Calculations on the 36 Zn atoms in a-GaZnO (Ga:Zn = 1:1) (quenched structure 2, no defects) with DFT-r2SCAN (remark: not checked against measurements; a learned potential made the glass) yield a standard deviation over atoms of the initial-state Zn 1s shift of 0.32 eV, a lowest initial-state Zn 1s binding-energy shift (relative to their mean) of -0.60 eV and a highest initial-state Zn 1s binding-energy shift (relative to their mean) of 0.70 eV.

Calculations on the 54 Zn atoms in amorphous In-Zn oxide (In:Zn = 1:3) (defect-free, quenched sample 4) with DFT-r2SCAN (remark: not checked against measurements; a learned potential made the glass) yield a standard deviation over atoms of the initial-state Zn 1s shift of 0.30 eV, a lowest initial-state Zn 1s binding-energy shift (relative to their mean) of -0.48 eV and a highest initial-state Zn 1s binding-energy shift (relative to their mean) of 1.20 eV.

With DFT-r2SCAN, we obtain for the 24 Zn atoms in InGaZnO<sub>4</sub> (amorphous, quench rate = 3 K/ps) (quenched structure 8, no defects) (remark: not checked against measurements; a learned potential made the glass) a standard deviation over atoms of the initial-state Zn 1s shift of 0.20 eV, a lowest initial-state Zn 1s binding-energy shift (relative to their mean) of -0.32 eV and a highest initial-state Zn 1s binding-energy shift (relative to their mean) of 0.48 eV.